First-principles data

r2SCAN gives Si substituting for Sc at the Σ11 (113)[1-10] symmetric tilt grain boundary in L12 Al3Sc (0.9 solute atoms per nm²) (remark: not checked against measurements) a most-stable-site segregation energy, bulk Al3Sc same-site reference, negative when bound of -1.36 eV.